DFT results

compound & space group & case & method & remark & result \\
\hline
rhombohedral CdGd3O & R-3m, rhombohedral & -2% [0001] uniaxial strain & HSE06 hybrid DFT & - & calculated band gap 0.00 eV \\
rhombohedral AlGd2Rh3 & R-3m, rhombohedral & - & DFT (PBEsol) & - & density of states within about 0.2 eV of the Fermi level 0.458 states/eV per atom; spin polarisation near the Fermi level -0.89 %; shear modulus (Hill average) 50.88 GPa; Young's modulus (Hill average) 136.1 GPa; elastic constant C11 235.4 GPa; elastic constant C12 70.46 GPa \\
InB3SbAs3 & P1 & - & PET-OMat-S (machine-learned potential) & - & bulk modulus 86 GPa \\
monoclinic S3Zr & P21/m, monoclinic & - & r2SCAN+D3(BJ) & - & mean electron effective mass 0.80 m_e \\
rhombohedral CHf3N2Zr & R3m, rhombohedral & +4.5% uniaxial deformation along [11-20], cell otherwise fixed & v2-sregTM & - & calculated band gap 0.00 eV \\
orthorhombic Au2V & Immm, orthorhombic & - & PET-OMat-S (machine-learned potential) & not the ground state; doubtful: it relaxed to a cell whose proportions differ from the given one's by over 8%; without LO-TO splitting & highest zone-center phonon frequency 189 cm-1 \\
trigonal BiIn6P3Sb2 & P3m1, trigonal & - & MS2 & doubtful: it includes the strain energy of another functional's geometry & formation energy -0.08 eV/atom \\
hexagonal CGaMo2 & P-6m2, hexagonal & +1.5% [1-100]/[11-20] shear strain & CHGNet 0.3.0 (machine-learned potential) & - & energy relative to the unstrained cell 0.176 meV/atom; shear stress 0.384 GPa \\
monoclinic Br6C6 & P21/c, monoclinic & +1.5% biaxial strain parallel to (100) & vdW-DF-cx & - & calculated band gap 2.48 eV \\
Co2PtNi9 & P4/mmm & - & v2-sregTM & - & density of states within about 0.4 eV of the Fermi level 1.147 states/eV per atom; spin polarisation near the Fermi level -66.51 %; largest spin moment on one atom 1.780 μB \\
TiNbMoCo & Imm2 & - & DFT (PBEsol) & - & density of states within about 0.2 eV of the Fermi level 1.147 states/eV per atom; mean Fermi velocity 2.869 10⁵ m/s; shear modulus (Hill average) 64.14 GPa; Young's modulus (Hill average) 174.1 GPa; Poisson's ratio (Hill average) 0.357; longitudinal speed of sound in a polycrystal 5.864 km/s \\
hexagonal Cl3Np & P63/m, hexagonal & +1.5% uniaxial deformation along [0001], cell otherwise fixed & HSE06 hybrid DFT & - & largest spin moment on one atom 3.950 μB \\